First-principles data

one Ru atom on free-standing pristine monolayer InSe by HSE06+rVV10 on r²SCAN+rVV10 geometries (remark: the same calculation in r2SCAN+rVV10 missed its lab check; may not be converged) → relative energy of the permeation transition state (reference: isolated atom) -1.44 eV
splitting of an adsorbed C₂H₂ molecule into 2 CH adspecies on Ru(101̄1) by harmonic transition-state theory on optB88-vdW//rev-vdW-DF2 (remark: the same calculation in rev-vdW-DF2 missed its lab check on barriers) → log10(kf/s⁻¹) at 200 °C 8.9, log10(kf/s⁻¹) at 300 °C 9.6, log10(kf/s⁻¹) at 400 °C 10.1, lg(k_rev/s⁻¹) at 300 °C, site-normalised, unit coverages -0.9, common logarithm of the reaction probability per molecule striking the surface from the gas at 300 °C 0.0
silicon (100) surface in the 2×1 reconstruction with one hydrogen atom bonded to each dimer atom, Si atom (in Cl2HSi; bonded to H and 2 Cl, and to Si of the surface) of the adsorbed product of the step Si-H* + SiHCl3 → Si-SiHCl2* + HCl, adsorbed at a surface density of 0.85 × 10¹⁴ per cm² by r²SCAN ΔSCF on r²SCAN+rVV10 geometries (remark: not checked against measurements; the product may have lower forms) → Si 2p3/2 XPS peak shift on the binding-energy scale (zero at Si bonded to H and 3 Cl in gas-phase SiHCl₃) -3.14 eV, initial-state part of the Si 2p3/2 shift (relative to Si bonded to H and 3 Cl in gaseous SiHCl3) -1.03 eV, final-state (screening) part of the Si 2p3/2 shift (relative to Si bonded to H and 3 Cl in gaseous SiHCl3) -2.11 eV
InGaZnO₄ (amorphous, quench rate = 270 K/ps), Zn atom (bonded to 4 O at 1.87 to 2.09 Å), no defects, quench #4 by LAK on r²SCAN geometries (remark: such values missed their lab check; a learned potential made the glass) → nuclear quadrupole coupling constant C_Q of ⁶⁷Zn 35.0 MHz